DFT results

Formula & Case & Functional & Remark & Result \\
\hline
surface reaction CH3N(CH3)CH2CHN(CH2)CH3_ads → CH3N(CH3)CH2CHN(CH)CH3_ads + H_ads on CoAl(110), Al/Co termination & - & optB88-vdW//rev-vdW-DF2 & not checked against measurements & ΔE of reaction with adsorbates at infinite separation -0.35 eV \\
a-HfO2 (6.7 OH/nm²) & reaction O-H* + Hf(NMe2)4 → O-Hf(NMe2)3* + HNMe2 (Hf(NMe2)4 = tetrakis(dimethylamido)hafnium) at a full inhibitor layer of benzenethiol (bound by PhSH + OH* → C6H5S* + H2O; 4.2 per nm²), less one molecule per cell,, supercell area of 1.19 nm² & optB88-vdW//r2SCAN+rVV10 & not checked against measurements; a surface atom is drawn up, over an unknown barrier; one patch of a glass that a learned potential made; the separated products may be too high & ΔEr for non-interacting reactants going to non-interacting products -0.08 eV \\
clean Nb(110) & etch step CCl4(g) → CCl (on 4 Nb) + 3 Cl (each on 3 Nb) (CCl4 breaking its C-Cl bond), cell area 1.23 nm² & RPBE//r2SCAN+rVV10 & not checked against measurements & energy change from the separated reactants to the product -8.82 eV \\
otherwise Cl-covered Si(001)-2×1 & reaction Ga(C2H5)3(g) → Ga(C2H5)2* + C2H5* (dissociative adsorption) at the two atoms of one dimer (bare Si and bare Si), 2.36 nm² cell & RPBE//r2SCAN+rVV10 & not checked against measurements & energy change on going from the separated reactants to the product -1.22 eV \\
amorphous TiO2 with 4.1 OH per nm² & reaction [C2H3O2]* + Hf(NMe2)4 → NMe2* + [C2H3O2]Hf(NMe2)3* (Hf(NMe2)4 = tetrakis(dimethylamido)hafnium) at a full inhibitor layer of acetic acid (bound by AcOH + OH* → C2H3O2* + H2O; 4.1 per nm²), less one molecule per cell,, 1.46 nm² cell & r2SCAN+rVV10 & not checked against measurements; one patch of a glass that a learned potential made; other bonds change too & final-state energy with products adsorbed, relative to reactants at infinite separation -1.45 eV \\
GaN(0001) with 3/4 ML OH and 1/4 ML H2O on the top-layer Ga atoms & reaction SiMe3(NMe2) → SiC5H15N(H)* (in which the surface's O-H bond parts, with what it took from the surface in brackets; SiMe3(NMe2) = (dimethylamino)trimethylsilane), supercell area of 1.05 nm² & r2SCAN+rVV10 & not checked against measurements; the polar slab has an unscreened field; the slab has a lower form & final-state energy with products adsorbed, relative to reactants at infinite separation -0.90 eV \\
*CH2CCHC + *O → *CHCCHC + *OH on Ru(0001) & - & r2SCAN+rVV10//rev-vdW-DF2 & not checked against measurements & ΔE of reaction with adsorbates at infinite separation 0.46 eV \\
NH* + O* -> OH* + N* step on the Ir(211) slab & - & RPBE//rev-vdW-DF2 & not checked against measurements & ΔE of reaction with adsorbates at infinite separation 0.15 eV \\
amorphous MoO3 with 4.1 OH per nm² (a model of molybdenum's native oxide) & reaction OH* + BuPO3H2 → O2P(OH)Bu* + H2O (BuPO3H2 = butylphosphonic acid), 1.46 nm² cell & ωB97M-V//r2SCAN+rVV10 & not checked against measurements; one patch of a glass that a learned potential made; the path is probably at a poor site & final-state energy with products adsorbed, relative to reactants at infinite separation -1.44 eV; ΔEr for non-interacting reactants going to non-interacting products -0.30 eV; ΔE_des (gaseous product) 1.14 eV \\
reaction Ru(dmbd)(CO)3* → Ru(CH3C(CH)C(CH2)CH3)(CO)3* + H* on Ru/Si-terminated CsCl-type RuSi(110) & dmbd: 2,3-dimethylbutadiene & r2SCAN+rVV10//rev-vdW-DF2 & this method puts whole depositions too far uphill & ΔE of reaction with adsorbates at infinite separation -1.04 eV \\
transfer of SiCl2 from adsorbed cyclo[C(CH2CH3)(SiCl2)CHCHCHCH] to the (Ni,Si)-terminated (111) face of NiSi to leave an adsorbed EtCp ligand & - & rev-vdW-DF2 & not checked against measurements & ΔE of reaction with adsorbates at infinite separation -0.60 eV \\
the reaction NH2* + O* → NH* + OH* on Si-terminated hexagonal MoSi2(10-11) & - & optB88-vdW//rev-vdW-DF2 & not checked against measurements & ΔE of reaction with adsorbates at infinite separation 0.42 eV \\
SiBr* + H* → HBr* + Si* step on the Si-terminated (112) facet of tetragonal WSi2 & - & optB88-vdW//rev-vdW-DF2 & not checked against measurements & ΔE of reaction with adsorbates at infinite separation 1.40 eV \\
the reaction MoHCp(CO)3* → MoH(cyclo[CCHCHCHCH])(CO)3* + H* on Mo(110) & - & r2SCAN+rVV10//rev-vdW-DF2 & this method puts whole depositions too far uphill & ΔE of reaction with adsorbates at infinite separation -0.10 eV \\
loss of one H atom from adsorbed SiH2 to the surface, forming SiH* and H*, on Si-terminated TaSi2(10-12) & - & optB88-vdW//rev-vdW-DF2 & not checked against measurements & ΔE of reaction with adsorbates at infinite separation -0.22 eV \\
the reaction CH2N* → CH2* + N* on Al/Rh-terminated RhAl(110) & - & rev-vdW-DF2 & not checked against measurements & ΔE of reaction with adsorbates at infinite separation 1.01 eV \\